crystal & symmetry & case & method & remark & result \\
\hline
Si(100)-(2×1):F with one F per dimer Si atom & - & one impact of a neutral 25 eV Xe atom, incident along the normal, aimed at a point 0.1 Å from the highest Si atom, on a line that passes 0.59 Å from F 1.5 Å above the top and 0.10 Å from Si at the top, slab at 0 K & RPBE on r²SCAN geometries & not checked against measurements; one trajectory, not a mean & total-energy difference, final state (relaxed slab, departed species at rest) minus initial state (undisturbed slab, free projectile) 6.14 eV \\
amorphous Ga2O3 & - & H atom (neighbours Ga at 1.58 Å (which has 3 O); nearest O at 2.55 and 2.56 Å) at an O vacancy holding one H (charge +1; as H on metal; the missing O was bonded to 3 Ga; nearest metals Ga at 1.9 Å, Ga at 2.2 Å, Ga at 2.6 Å, Ga at 2.7 Å and Ga at 2.9 Å) & HSE06 on r²SCAN geometries & such values missed their lab check, which had only other elements; a learned potential made the glass & ²H NMR quadrupolar coupling parameter C_Q 0.071 MHz; electric-field-gradient (EFG) asymmetry η 0.01 \\
orthorhombic zirconium disilicide & Cmcm & V_Zr–Ar complex & PBEsol on rescaled r²SCAN geometries & not checked against measurements & log10 of the vacancy-to-host-atom ratio at which half of the argon is trapped at 100 °C -48.8; log10 of the vacancy-to-host-atom ratio at which half of the argon is trapped at 400 °C -26.9; log10 of the vacancy-to-host-atom ratio at which half of the argon is trapped at 800 °C -16.8 \\
the reaction AlH(CH3)2* → AlH(CH3)* + CH3* on Al/Ni-terminated NiAl(110) precovered with 3.0 (EtCp) per nm² & - & 1.64 nm² cell & harmonic transition-state theory on r²SCAN+rVV10//rev-vdW-DF2 & the same calculation in rev-vdW-DF2 missed its lab check on clean surfaces' barriers; an adsorbed state may be short-lived; the saddle has no imaginary mode on a rigid slab & 300 °C reverse rate constant per site at unit coverages, log10(k/s⁻¹) 9.6 \\
5-atom rhodium nucleus on the clean monoclinic ZrO2(-111) surface & - & lowest form found, unreacted with the surface & r²SCAN+rVV10 & this method missed its lab check & per-atom energy with the bulk metal as zero 1.91 eV; average energy per atom needed to remove all atoms of the cluster from the surface to vacuum as free atoms 3.88 eV; binding energy relative to separate adsorbed clusters of 3 and 2 atoms (positive if bound) 2.16 eV \\
reaction Ir(CH2CHCHCH2)(Cp)* → Ir(Cp)* + CH2CHCHCH2* on Ir(111) precovered with 7.4 O per nm² & - & 1.61 nm² cell & harmonic transition-state theory on optB88-vdW//rev-vdW-DF2 & the same calculation in rev-vdW-DF2 missed its lab check on clean surfaces' barriers; DFT didn't follow the whole path; may be too fast, as any rise to the separated fragments isn't counted & decadic logarithm of the forward rate coefficient in s⁻¹ at 200 °C 5.1; decadic logarithm of the forward rate coefficient in s⁻¹ at 300 °C 6.6; decadic logarithm of the forward rate coefficient in s⁻¹ at 400 °C 7.7; log10 of the reactive sticking coefficient at 300 °C, neglecting site blocking by the layer -1.0 \\
amorphous In-Ga-Zn oxide (In:Ga:Zn = 2:1:2) & - & O atom (bonded to 2 In and 1 Ga; 3.30 Å from the defect) at an O vacancy with one H 2.3 Å away (charge -1; as H on metal; the missing O was bonded to 2 In and 1 Zn; the metals nearest to the vacant site are In at 1.6 Å, In at 1.8 Å, Zn at 2.3 Å, Zn at 2.8 Å and Zn at 3.3 Å) & HSE06 on r²SCAN geometries & such values missed their lab check; a learned potential made the glass; metals trap two of the electrons, and in HSE06 such forms are almost never as stable as charge +1 & ¹⁷O quadrupole coupling C_Q (eQV_zz/h) 5.69 MHz \\
NH2- and NH-covered beta-phase Si3N4(0001) (6.0 and 6.0 per nm², respectively) & - & I atom (in I3Si; bonded to Si; one of 3 alike) of the adsorbed product of the step N-H* + SiI4 → N-SiI3* + HI, coverage 0.67 per nm² & r²SCAN ΔSCF on r²SCAN+rVV10 geometries & its lab check passed, but had no case like this; the product may have lower forms & EB(I 3d5/2) (adsorbate-free surface E_vac = 0, calibrated to one experimental line) 624.59 eV \\
cubic magnesium zinc selenide (MgZn7Se8) & F-43m & In-on-Mg substitution (InMg), an ordered alloy & DD-RSH-CAM & this method missed its lab check & maximum stable charge state 1 e; lowest stable defect charge state 0.00 e \\
cubic copper & Fm-3m & substitutional Al-W pair (both on Cu sites), 108-site supercell & RPBE on rescaled r²SCAN geometries & the same calculation in r2SCAN missed its lab check on indium's pairs in Cu and Ag; may not be converged with the k-mesh & maximum binding energy among the configurations examined (attraction positive) 0.098 eV \\
orthorhombic antimony selenide & - & C-on-Se substitution (CSe), on the 4c site with 3 Sb neighbours at a mean 2.87 Å, in the growth that favours it most, with chemical potentials relative to the elements of 0 eV for C and -0.48 eV for Se & r²SCAN+rVV10 with HSE06 band edges & not checked against measurements & defect formation energy at the valence band maximum (q = +4) 1.67 eV; defect formation energy at the valence band maximum (q = +3) 2.21 eV; defect formation energy at the valence band maximum (q = +2) 2.46 eV; defect formation energy at the valence band maximum (q = +1) 3.19 eV; defect formation energy at the valence band maximum (q = 0) 4.05 eV; defect formation energy at the valence band maximum (q = -1) 4.50 eV \\
4H-silicon carbide & - & O-vacancy pair (OC–VC), on the hexagonal site of C and the quasi-cubic site of C, net spin 1 μB at charge +1 and 0 μB at charge 0 & HISS + one-dimensional multiphonon theory with HSE06 coupling & other routes probably dominate; such values missed their lab check badly, and real capture can be far faster & direct multiphonon electron capture cross-section at room temperature, charge state +1 2.5e-19 cm² \\
aqueous conversion of [Ce(H3SiO4)(OH)(H2O)6]²⁺ (square antiprismatic, singlet, ligand bound by 1 O, protonated at O ×3) to [Ce(H3SiO4)(OH)(H2O)4]²⁺ (octahedral, singlet, ligand bound by 1 O, protonated at O ×3) & - & balanced by liquid water; ligand, in any protonation state: silicate & LC-ωPBE-D3(BJ)/SMD//B3LYP-D4 with no outer waters & not checked against measurements & ΔG° at 25 °C -4.3 kJ/mol \\
hydroxylated (101) face of α-cristobalite SiO2 with 4.9 OH nm⁻² present as single silanols & - & band of the torsion of OH bonded to Si (2 modes per cell) at the reacting site before the step Zr-O-H* + HfCl4 → Zr-O-HfCl3* + HCl (earlier: ZrCl4 binds at O-H and loses Cl as HCl, then H2O replaces the grafted group's Cl with OH, releasing HCl (three times)), 1.6 nm² cell & r²SCAN+rVV10 & such values missed their lab check in r2SCAN+rVV10 & min. harmonic freq. in the band 812 cm⁻¹; maximum harmonic wavenumber among the band's modes 833 cm⁻¹; harmonic wavenumber ν̃ probed by a surface-normal electric field 812 cm⁻¹; harmonic vibrational wavenumber for polarisation in the surface plane 823 cm⁻¹ \\
BP (F-43m) with Si on 3.12% of the B sites (1.3×10²¹ cm⁻³) & - & periodic array of neutral dopants, at the undoped r2SCAN lattice, no spin-orbit coupling & TASK on r²SCAN geometries & not checked against measurements & carrier group velocity at the Fermi surface divided by that of the pristine host band, corrected for the array's zone folding 0.98; spectral weight of the band crossing EF after unfolding 97 %; Si-projected weight of the band at EF 3.4 %; replaced-atom character of the undoped band at the Fermi surface 1.2 % \\
perovskite BaTiO3 with 2 Ca for Ba and 2 Zr for Ti in 8 formula units & - & one quasi-random cell, stress-free, space group Cm, pseudocubic axes a ≤ b ≤ c, single domain at 0 K and fixed strain & LDA & the same calculation in r2SCAN+rVV10 missed its lab check; functionals disagree over twofold along one direction; the cell is polar, so this may be a frozen ferroelectric's response & smallest principal static dielectric constant εs,min 25.2; second-largest principal static dielectric constant 167; maximum static dielectric eigenvalue ε_max 176 \\
titanium nitride & Fm-3m & ordered Si-for-Ti substitution (1 per 8 Ti sites), neutral Ti7SiN8 cell of symmetry Fm-3m, in tension along [100], other stresses relaxed & r2SCAN & - & ε_trans along [010] at ε_axial = +1% -0.2 %; ε_trans along [010] at ε_axial = +2.5% -0.4 %; ε_trans along [010] at ε_axial = +5% -0.8 %; ε_trans along [010] at ε_axial = +7.5% -1.2 %; ε_trans along [010] at ε_axial = +10% -1.5 %; ε_trans along [010] at ε_axial = +12.5% -1.8 % \\
a shorted capacitor of tetragonal (P4mm) PbTiO3 (001) between Al(001) electrodes & - & 16 cation planes thick, ending in TiO2 below and PbO above, fcc Al strained to fit the film, abrupt single-domain model, polarized toward the top interface & TASK on r²SCAN+rVV10 geometries & not checked against measurements; carriers spilled into the film in r2SCAN+rVV10, so barriers and fields reflect a pinned band edge, not the interface & out-of-plane internal field E_int in the film (positive if parallel to the polarization) 1.9 MV/cm \\
amorphous InGaZnO_x (In/Ga/Zn molar ratio 1/2/1) & - & Zn atom (bonded to 4 O at 1.92 to 1.99 Å), defect-free, quenched sample 5 & HSE06 on r²SCAN geometries & such values missed their lab check; a learned potential made the glass & ⁶⁷Zn quadrupole coupling constant (C_Q) 17.4 MHz \\
amorphous In-Ga oxide (In:Ga = 1:5) & - & O atom (bonded to 1 In and 2 Ga at 1.83 to 2.11 Å), defect-free, quenched sample 5 & r2SCAN & such values missed their lab check; a learned potential made the glass & ¹⁷O quadrupole coupling C_Q (eQV_zz/h) 4.93 MHz; electric-field-gradient (EFG) asymmetry η 0.40 \\
C on Si's site near the interface of SiO2 on the polar faces of 4H-SiC & - & 3.8 Å into the 4H-SiC from interface 2, the C face, (000-1), of 4H-SiC against SiO2 & HISS & one site in one model; one charge is only metastable; its depth differs with its charge; the same calculation in HSE06 missed its lab check & Et − Ev (+1/0), 4H-SiC -0.01 eV \\
C & Fd-3m & O on C's site, net spin 1 μB at charge +1 and 0 μB at charge 0 & DD-r²SCAN & the spin is unsure; may be a broken-symmetry spin state & E(0/+1) - E_VBM 2.07 eV; E_CBM - E(0/+1) 3.52 eV \\
gallium nitride & - & Nb-on-Ga substitution (NbGa), charge 0, spin 1, about C3v symmetry, nucleus: Nb with 4 N at 2.06 to 2.16 Å, part of the defect and with the most spin & HSE06 & transition-metal guests' couplings missed their lab check; much of the isotropic part may be the PAW potential's error; the PAW potential put a test molecule's isotropic part far off; the orbital term is left out, and may be large & smallest-magnitude principal value of the ⁹³Nb hyperfine tensor -143 MHz; ⁹³Nb principal hyperfine coupling constant of intermediate magnitude -210 MHz; principal component of A(⁹³Nb) with the largest absolute value -210 MHz; core-polarisation (CP) term in the isotropic HFCC of niobium-93 -39.9 MHz \\
diamond-structure Ge (Fd-3m) in which Zn replaces 1.56% of the atoms (N_Zn = 6.8×10²⁰ cm⁻³) & - & periodic array of neutral dopants, at the undoped r2SCAN lattice, no spin-orbit coupling, conduction band edge taken at L & TASK on r²SCAN geometries & the same calculation in HSE06 missed its lab check & shift of the absorption edge to higher energy in the dopant-free host with the same number of holes in jellium 0.967 eV; hole optical effective mass (undoped host, same hole concentration, jellium background) 0.299 m₀; unscreened plasmon energy of the undoped host at matched hole density in a homogeneous neutralizing background 2.51 eV \\